Simulation summary

According to DD-PBE0 on HSE06 geometries, a Pt-for-Si substitution in alpha-quartz SiO₂ (charge +1, spin 1/2, about C2 symmetry, nucleus: Si with 4 O at 1.59 to 1.68 Å, 3.15 Å from the atom with the most spin, mean of 2 alike) (remark: the ground state is unsure) has a net spin on the atom (in its Voronoi cell) of -0.002 electrons.
At the RPBE//r²SCAN+rVV10 level, an inhibitor layer of butylamine (bound by BuNH2 → C4H10N* + ½ H2) on bare W(110) (1.48 nm² cell) (remark: r2SCAN+rVV10 missed its lab check on layers' densities and losses; this form may be reached only by further steps) shows a reaction energy per added molecule (from 4 to 4.7 per nm²) of 0.22 eV, a reaction energy per added molecule (from 4.7 to 5.4 per nm²) of 0.40 eV, a reaction energy per added molecule (from 5.4 to 6.1 per nm²) of 1.66 eV and a reaction energy per added molecule (from 6.1 to 6.7 per nm²) of 4.08 eV.
According to HSE06 on r²SCAN geometries, an O atom (bonded to 2 Ga and 1 Zn; 2.93 Å from the defect) at interstitial H (charge -1; as H on metal; nearest metals Ga at 1.5 Å, Zn at 2.6 Å, Ga at 3.0 Å, Ga at 3.0 Å and Ga at 3.1 Å) in amorphous In-Ga-Zn-O (In:Ga:Zn = 1:3:2) (remark: such values missed their lab check; a learned potential made the glass; usually not the lowest form at this charge) has a quadrupole coupling C_Q of ¹⁷O of 5.09 MHz.
According to r²SCAN + T-matrix and Boltzmann transport, a H-for-N substitution in w-InN (1×10²⁰ cm⁻³ of defects in the +2 charge state, neglecting phonon-carrier scattering) (remark: this method missed its lab check on dopants that give free carriers; rough, as an atom is too loosely held to be harmonic) has a mean phonon-defect scattering rate from the mass change alone (0.5 THz) of 0.00025 ns⁻¹, a mean phonon-defect scattering rate from the mass change alone (1 THz) of 0.0039 ns⁻¹, a mean phonon-defect scattering rate from the mass change alone (1.5 THz) of 0.019 ns⁻¹, a mean phonon-defect scattering rate from the mass change alone (2 THz) of 0.059 ns⁻¹, a mean phonon-defect scattering rate from the mass change alone (3 THz) of 0.40 ns⁻¹ and a mean phonon-defect scattering rate from the mass change alone (4 THz) of 0.30 ns⁻¹.